First-principles data

The (100) surface of SnSi3 (Pmn21) (8.1 Å film, hydrogen-capped) was studied in HSE06@PBE, where its VBM depth below vacuum equals 5.01 eV.

A 2D form of Zr₂N₂ClBr was studied in HSEsol (remark: doubtful), where its VBM depth below vacuum equals 7.40 eV.

A 2D form of W₂MoTeS₂Se₃ was studied in HSE03 (remark: doubtful), where its VBM depth below vacuum equals 5.67 eV.

Within PBE, In₃PAsSb(112̄0) surface (P3m1) (8.7 Å film) is found to have a VBM depth below vacuum of 4.76 eV.

Within PBE0@PBE, the (110) surface of antifluorite Rb2Se (Fm-3m) (5.7 Å film) is found to have a VBM depth below vacuum of 4.20 eV.

Within PBE+D3(BJ), the (110) surface of tetragonal SiS2 (I-42d) (10.0 Å film) is found to have a VBM depth below vacuum of 6.75 eV.

The (11-20) surface of SnGeSeTe (R3m) (6.3 Å film) was studied in optB88-vdW, where its VBM depth below vacuum equals 4.97 eV.

A 2D form of As₂Te₃ (C2/m) (1 layer) was studied in PBEsol+D3, where its VBM depth below vacuum equals 4.77 eV.

Within PBE, the (100) surface of AlGaN2 (P-4m2) (7.9 Å film) is found to have a VBM depth below vacuum of 5.45 eV.

Ga₂AlP₂As(010) surface (Imm2) (7.8 Å film) was studied in PBE, where its VBM depth below vacuum equals 5.40 eV.

Al₂PAs(112̄0) surface (R3m) (11.9 Å film) was studied in PBE+D3(BJ), where its VBM depth below vacuum equals 5.60 eV.

Within WC, a film with its surfaces parallel to the (010) planes of PbCO₃ (about 8 Å thick, with Se for the outermost O) is found to have a VBM depth below vacuum of 5.11 eV.

Within LDA, a 2D form of CdI2-type SnSe₂ (3 layers) is found to have a VBM depth below vacuum of 6.12 eV.

Within PBE+D2, NaCuCl₂(112̄0) surface (P3m1) (8.1 Å film) is found to have a VBM depth below vacuum of 4.59 eV.

Within PBE+D3, CsLiBr₂(100) surface (P4/nmm) (7.8 Å film) is found to have a VBM depth below vacuum of 5.85 eV.

ZB InP(110) surface (6.3 Å film) was studied in PBE, where its VBM depth below vacuum equals 5.22 eV. Measurements on it find an ionisation energy of 5.68 eV (single crystal, (110) face, photoelectric threshold).